First-principles data

HfRhAl in Pnma, #62 | DFT-r2SCAN | mean interband ε2 from 800 to 2500 nm 35
Ta2NbB2 in P4/mbm | DFT-r2SCAN | mean interband ε2 from 800 to 2500 nm 33
LaRuIn₄ in Pmma, #51 | DFT-r2SCAN | mean interband ε2 from 800 to 2500 nm 26
YRhSb in Pnma, #62 | DFT-r2SCAN | mean interband ε2 from 800 to 2500 nm 16
TaRu₃Al₂ in P4/mmm, #123 | DFT-r2SCAN | mean interband ε2 from 800 to 2500 nm 7.5
Y₅AgZn₄ in P4/mmm, #123 | DFT-r2SCAN | mean interband ε2 from 800 to 2500 nm 22
Hf3SnB in Cmcm | DFT-r2SCAN | mean interband ε2 from 800 to 2500 nm 18
Zr3NiIr2Ga2Al in Amm2 | DFT-r2SCAN | mean interband ε2 from 800 to 2500 nm 28